Formula, Case, Functional, Remark, ¹¹⁵In nuclear quadrupole coupling constant (C_Q) [MHz], EFG asymmetry parameter η
low-density amorphous InGaZnO4 (4.75 g/cm³), "In atom (bonded to 5 O at 2.07 to 2.23 Å), quenched, defect-free, sample ID 2", DFT-r2SCAN, "such values missed their lab check, which had only other elements; a learned potential made the glass; the sign means little, as η is near 1", 197, 0.92